DFT results

formula  system  theory  remark  ²H quadrupole coupling C_Q (eQV_zz/h) [MHz]  electric-field-gradient (EFG) asymmetry η
a-InGaZnO4 (cooling rate 270 K/ps)  H atom (neighbours Ga at 1.60 Å (which has 3 O); nearest O at 2.54 and 2.55 Å) at an O vacancy holding one H (charge +1; as H on metal; the missing O was bonded to 2 In and 2 Ga; nearest metals Ga at 1.9 Å, In at 2.2 Å, Ga at 2.6 Å, In at 2.8 Å and In at 3.5 Å)  LAK on r2SCAN geometries  such values missed their lab check, which had only other elements; a learned potential made the glass  0.068  0.12